First-principles data

## RhAuPb4 (I422)
DFT (PBE) results
mean atomic volume: 25 A^3/atom

## Sr2HfTiO6 (Amm2), +3% biaxial strain in the (001) plane, other dimensions held
BLYP+U results
electron effective mass: 1.31 m₀

## Al2PSb (R3m, no. 160), biaxially strained by -1% in the (0001) plane
MACE-MPA-0 (machine-learned potential) results
remark: without LO-TO splitting
ω_max(Γ): 414 1/cm

## CsRbMnH6 (F-43m)
PET-OMat-S+D3(BJ) (machine-learned potential) results
frequency of the lowest Γ-point optical mode (negative values denote imaginary frequencies): 64.19 1/cm

## LaYO3 (P3m1)
HSE06 hybrid DFT results
calculated electronic band gap: 5.5 eV

## SiO2 (I4/mmm), at 3 GPa
DFT (PBEsol) results
ΔV/V_0: -2.196 %

## Sn7ZnO8 (Cm)
DFT-LDA results
calculated direct band gap: 0.464 eV

## InAl4P3As2 (R3m, no. 160), biaxially strained by +2.4% in the (0001) plane
PET-OMat-S (machine-learned potential) results
mean atomic volume: 24 A^3/atom

## α-quartz-type aluminum phosphate
PBEsol+D3(BJ) results
calculated electronic band gap: 5.8 eV
measured: AlPO4 (phase not stated): optical gap = 8.1 eV

## Ba3ZnP2S (P4/mmm, no. 123)
DFT (PBE) results
heat of formation: -1.2 eV/atom

## Cs2K3AgO2Te (P-4m2, no. 115)
MACE-MPA-0 (machine-learned potential) results
heat of formation: -1.0 eV/atom

## SrTiO3 (Pm-3m), on the lattice of SrFeO3
r2SCAN meta-GGA results
Poisson's ratio from the Hill-averaged bulk and shear moduli: 0.256
speed of sound (longitudinal, polycrystalline): 9.031 km s⁻¹
polycrystalline shear wave velocity: 5.173 km s⁻¹
Debye temperature Θ_D from the average sound velocity: 763.0 K
measured: SrTiO3 (perovskite, Pm-3m): longitudinal speed of sound = 8.03 km/s (isotropic aggregate value), transverse speed of sound = 4.77 km/s (isotropic aggregate); unstrained SrTiO3 (Pm-3m): Poisson's ratio = 0.24; unstrained SrTiO3 (perovskite, cubic, Pm-3m): Debye temperature = 689.6 K (298 K, from elastic constants, Hill average of single-crystal constants, ultrasonic pulse)

## MgZn2O3 (I-4m2, no. 119), biaxially strained by -2.4% in the (001) plane
rigid-ion Morse (force field) results
remark: without LO-TO splitting
ω_max(Γ): 683 1/cm

## Fe2ZrSi2 (I4/mmm, no. 139)
WC+SOC results
calculated electronic band gap: 0.0 eV

## Ti2TaMoCo8 (P3m1, no. 156)
PET-OMat-S (machine-learned potential) results
remark: without LO-TO splitting
ω_max(Γ): 370 1/cm

## Ba2SnTiO6 (Fm-3m), -1% uniaxial strain along [110]
DFT (PBEsol) results
crystallographic density D_x: 6.708 g/cm^3
nearest-neighbor distance averaged over all atoms: 2.156 Å
shortest bond length from Sn to its first coordination sphere: 2.074 Å
maximum first-shell Sn–neighbour separation r_max: 2.087 Å
average strain perpendicular to the loading direction: 0.240 %

## TiLi2Al (Fm-3m, no. 225)
DFT (PBEsol) results
elastic stiffness coefficient c44: 77.03 GPa
Poisson's ratio from the Hill-averaged bulk and shear moduli: 0.185
speed of sound (longitudinal, polycrystalline): 7.092 km s⁻¹
polycrystalline shear wave velocity: 4.410 km s⁻¹
Debye temperature Θ_D from the average sound velocity: 593.9 K

## GaAlSb2 (R3m, no. 160)
DFT (PBEsol) results
G_VRH: 29.82 GPa
Young's modulus (Voigt–Reuss–Hill average): 75.30 GPa
elastic stiffness coefficient c11: 97.78 GPa
elastic stiffness coefficient c12: 33.00 GPa
elastic stiffness coefficient c13: 27.53 GPa

## BaCaTi2O6 (Imm2, no. 44)
SevenNet-0 (machine-learned potential) results
mean atomic volume: 13 A^3/atom

## K2NiF4-type strontium orthotitanate, biaxially strained by -1.5% in the (100) plane
PET-MAD-S 1.6+D3(BJ) (machine-learned potential) results
frequency of the lowest Γ-point optical mode (negative values denote imaginary frequencies): 123.1 1/cm

## Sb2SeTe2, 2D form, in-plane strain: +2%, biaxial
WC results
remark: doubtful
VBM depth below vacuum: 5.0 eV

## delta-titanium hydride (Fm-3m, no. 225), uniaxially strained by +2.4% along [111], zero transverse strain
PET-MAD-S 1.6 (machine-learned potential) results
remark: without LO-TO splitting
ω_max(Γ): 1307 1/cm

## RuMo2 (I4/mmm, no. 139)
MACE-MPA-0 (machine-learned potential) results
heat of formation: 0.1 eV/atom

## AsInS2Te (Imm2)
PET-OMat-S (machine-learned potential) results
mean atomic volume: 32 A^3/atom

## Cd5Be3Te8 (Cm, no. 8)
DFT (PBE) results
⟨d⟩ from the Be site to its 4 NNs: 2.528 Å

## AlBN2 (Cm), -0.5% biaxial strain in the (001) plane
DFT (PBE) results
remark: without LO-TO splitting
ω_max(Γ): 1125 1/cm

## KMgSb (P4/nmm)
PET-OMat-S (machine-learned potential) results
heat of formation: -0.6 eV/atom

## BaCaNb2O6 (P4/mmm, no. 123), in the SrCaNb2O6 lattice
revTPSS results
remark: doubtful
density of electronic states g(E) within roughly 0.2 eV on either side of the Fermi level: 0.238 states/eV per atom

## CoZnOTe (R3m, no. 160), biaxially strained by +0.5% in the (0001) plane
DFT (PBE) results
density of electronic states g(E) within roughly 0.2 eV on either side of the Fermi level: 0.528 states/eV per atom
average electron speed at the Fermi level: 2.286 10⁵ m/s
elastic strain energy: 0.364 meV per atom
average in-plane normal stress (+ tensile, − compressive): 0.732 GPa

## Ta2Mo2SSe7 (P3m1)
rev-vdW-DF2 results
remark: doubtful
unit cell dimension c: 25.73 Å

## CsCl-type lithium auride, biaxially strained by +1% in the (111) plane
DFT (PBE) results
density of electronic states g(E) within roughly 0.2 eV on either side of the Fermi level: 0.240 states/eV per atom
average electron speed at the Fermi level: 11.11 10⁵ m/s

## Sr2NbTiO6 (P4/mmm)
rev-vdW-DF2 results
density of electronic states g(E) within roughly 0.2 eV on either side of the Fermi level: 0.197 states/eV per atom